{"formula": "La2Pd4SnSb3", "sg": "P-4m2", "xc": "r2SCAN", "permittivity at 633 nm (ε1)": 0.19, "permittivity at 633 nm (ε2)": 16}
{"formula": "rock-salt lead selenide", "sg": "Fm-3m", "xc": "r2SCAN+rVV10", "distance to the next valence band [eV]": 1.49}
{"formula": "In₄GaSn₄", "sg": "P2/m", "xc": "r2SCAN", "electrons per atom (filled shells, Ga 4p)": 1.8, "band centre from the Fermi level (filled shells, Ga 4p) [eV]": -3.50, "electrons per atom (filled shells, Sn 5s)": 1.5, "band centre from the Fermi level (filled shells, Sn 5s) [eV]": -6.71, "electrons per atom (filled shells, Sn 5p)": 2.4, "band centre from the Fermi level (filled shells, Sn 5p) [eV]": -2.89}
{"formula": "CsRb₂IrBr₆", "sg": "Pmmn", "xc": "r2SCAN+rVV10", "electrons per atom (filled shells, Cs 5p)": 6.0, "band centre from the valence band top (filled shells, Cs 5p) [eV]": -8.16, "electrons per atom (filled shells, Rb 4p)": 6.0, "band centre from the valence band top (filled shells, Rb 4p) [eV]": -10.31, "electrons per atom (filled shells, Ir 5d)": 7.6, "band centre from the valence band top (filled shells, Ir 5d) [eV]": -1.97}